According to PBEsol, the band of the N-H stretch of weakly hydrogen-bonded NH2 bonded to Si (one mode per cell) at the reacting site before the step N-HfCl2(NH2)* + NH3 → N-HfCl(NH2)2* + HCl (earlier: HfCl4 binds at N-H and loses Cl as HCl, then NH3 replaces the grafted group's Cl with NH2, releasing HCl) on β-Si3N4(0001) surface terminated with 6.0 NH2 and 6.0 NH per nm² (1.5 nm² surface cell) (remark: not checked against measurements; rough, from few k-points) has an infrared intensity (per cell, summed over both in-plane directions) of 880 km/mol.
At the HSE06-D3(BJ) level, the band of the Si-O stretch of OH bonded to Hf and Si (one mode per cell) at the reacting site before the step O-HfBr3* + H2S → O-HfBr2(SH)* + HBr (earlier: HfBr4 binds at O-H and loses Br as HBr) on SiO2(101) (α-cristobalite, 4.9 single silanols/nm²) (1.6 nm² surface cell) (remark: not checked against measurements; less sure, as it couples to atoms that were held) shows an infrared intensity (per cell, field normal to the surface) of 55 km/mol.
At the r²SCAN+rVV10 level, the band of the in-plane vibration of H bonded to three Ru (mixed with the up-and-down vibration of H bonded to three Ru; the higher in wavenumber of 2 such; 3 modes per cell) at the reacting site before the step SiH2* → SiH* + H* (earlier: SiH4 dissociates at its bond to H, then the fragment gives H to the face) on bare Ru(0001) surface (1.0 nm² surface cell) (remark: not checked against measurements; one H had left the Si atom beforehand, which the equation doesn't show) shows an infrared intensity (per cell, field normal to the surface) of 1.6 km/mol.
At the PBEsol level, the band of the Si-Si stretch of SiH3 bonded to Si (mixed with the Si-Si stretch of SiH2 bonded to two Si; motion of the slab's own bonds; one mode per cell) at the reacting site after the step Si2H6(g) → Si2H5* + H* (at two neighbouring top atoms (bare Si and bare Si)) on (111)-oriented silicon with hydrogen surface termination outside the reaction site (1.2 nm² surface cell) (remark: not checked against measurements; the product may have lower forms; less sure, as it couples to atoms that were held; rough, from few k-points) shows an infrared intensity (per cell, summed over both in-plane directions) of 0.3 km/mol.
At the r²SCAN+rVV10 level, the band of the Ge-O stretch of OH bonded to Ge (3 modes per cell) at the reacting site after the step O-H* + SiMe3(NMe2) → O-SiMe3* + HNMe2 on 2×1-reconstructed (100) face of germanium with each row consisting of identically oriented OH–Ge–Ge–H dimers (1.3 nm² surface cell) (remark: not checked against measurements; the product may have lower forms) shows an infrared intensity (per cell, field normal to the surface) of 51 km/mol.
At the r²SCAN+rVV10 level, the band of the Sn-Cl stretch of Cl bonded to Sn (one mode per cell) at the reacting site after the step MoO2Cl2 → MoO2Cl* + Cl* on bare rutile-type SnO2(110) (1.3 nm² surface cell) (remark: not checked against measurements; the product may have lower forms; less sure, as it couples to atoms that were held) shows an infrared intensity (per cell, field normal to the surface) of 19 km/mol.
According to r²SCAN+rVV10, the band of the antisymmetric C-H stretch of CH3 bonded to Si and W (2 modes per cell) at the reacting site after the step SiMe3(NMe2) → SiMe3* + NMe2* on bare W(110) surface (1.1 nm² surface cell) (remark: not checked against measurements; the product may have lower forms) has an infrared intensity (per cell, field normal to the surface) of 0.0 km/mol.
At the r²SCAN+rVV10 level, the band of the O-H stretch of weakly hydrogen-bonded OH bonded to Ga (one mode per cell) at the reacting site before the step O-H* + HfCl4 → O-HfCl3* + HCl on amorphous InGaZnO4 with a surface OH density of 6.9 nm⁻² (1.2 nm² surface cell) (remark: not checked against measurements; one small patch, and a learned potential made the glass) shows an infrared intensity (per cell, field normal to the surface) of 0.9 km/mol.
At the PBEsol level, the band of the Al-O stretch of O bonded to two Al and Hf (mixed with the Al-O stretch of O bonded to three Al and Hf; one mode per cell) at the reacting site before the step HfCl3* → HfCl2* + Cl* (earlier: HfCl4 dissociates at its bond to Cl) on bare (0001) surface of α-Al2O3 (1.4 nm² surface cell) (remark: not checked against measurements; other bonds also changed, which the equation doesn't show; less sure, as it couples to atoms that were held; rough, from few k-points) shows an infrared intensity (per cell, summed over both in-plane directions) of 600 km/mol.
According to r²SCAN+rVV10, the band of the antisymmetric Ga-N stretch of N bonded to three Ga and Hf (mixed with the symmetric Hf-N stretch of N bonded to three Ga and Hf; the highest in wavenumber of 3 such; one mode per cell) at the reacting site after the step HfCl4 → HfCl3* + Cl* on bare GaN(10-10) (1.0 nm² cell) (remark: not checked against measurements; the product may have lower forms) has an infrared intensity (per cell, field normal to the surface) of 28 km/mol.
According to rev-vdW-DF2, the band of the antisymmetric Ru-C stretch of CH bonded to two C and Ru (mixed with the skeletal bend at Ru bonded to 10 C; skeletal bend at C bonded to three C and Ru; the higher in wavenumber of 2 such; one mode per cell) at the reacting site after the step Ru(EtCp)2 → C14H17Ru* + H* (Ru(EtCp)2 dissociates at a C-H bond of an ethyl's CH3) on Ir(111), with a quarter layer of O in fcc hollows (2×2) (1.0 nm² surface cell) (remark: not checked against measurements; the product may have lower forms) has an infrared intensity (per cell, field normal to the surface) of 1.0 km/mol.
At the PBEsol level, the band of the O-H stretch of hydrogen-bonded OH bonded to two Hf (the lower in wavenumber of 2 such; one mode per cell) at the reacting site after the step O-H* + MoOCl4 → O-MoOCl3* + HCl on hydroxylated (-111) face of monoclinic-phase HfO2 with singly coordinated OH at 2.3 nm⁻² and bridging OH at 2.3 nm⁻² (1.3 nm² surface cell) (remark: not checked against measurements; other bonds also changed, which the equation doesn't show; the product may have lower forms) shows an infrared intensity (per cell, field normal to the surface) of 140 km/mol.